DFT results

1. BaSrZnP2 (Cmc2_1, #36): GLLB-SC mh* (harmonic average over directions) 0.404 m₀
2. HfZrSi4C6 (Cm, #8), +2% equibiaxial strain in (001), other strain components zero: DFT (r2SCAN) effective mass of electrons 0.34 m₀
3. Hf6Bi2As (P-62m, #189): r2SCAN+SOC ΔEf -0.4 eV per atom
4. AgCu7 (Fm-3m, #225): DFT (r2SCAN) density of electronic states g(E) within roughly 0.2 eV on either side of the Fermi level 0.296 states/eV per atom, G_VRH 57.76 GPa, Hill Young's modulus EH 153.7 GPa, C11 190.4 GPa, C12 131.8 GPa, C44 90.81 GPa
5. MgCu2SiS2Se2 (C2, #5): hybrid DFT (HSE06) calculated band-gap energy 2.5 eV
6. C9H7N3OSe (P-1, #2): DFT-LDA (remark: doubtful: it includes the strain energy of another functional's geometry) ΔEf -0.1 eV per atom
7. Cd4Hg2SeSTe4 (C222, #21), (001) biaxial strain, ε = +0.5%: hybrid DFT (HSE06) calculated band-gap energy 0.7 eV
8. FrCrS2 (R-3m, #166), moments aligned in the same direction: BLYP+U magnetic moment 0.8 Bohr magnetons per atom
9. Ag2HgSnS2Te2 (C2): PET-MAD-S 1.6 (machine-learned potential) lowest zone-centre optic mode frequency (negative when imaginary) 25.20 1/cm
10. half-Heusler MgCuSb, +3% equibiaxial strain in (001), other strain components zero: DFT (PBEsol) lowest zone-centre optic mode frequency (negative when imaginary) 143.2 1/cm
11. SrAuBi (P6_3/mmc, #194): WC bulk elastic modulus 48 GPa
12. Al2TeO6 (P-31m, #162), (11-20) biaxial strain, ε = -3%: HLE16 effective mass of electrons 0.40 m₀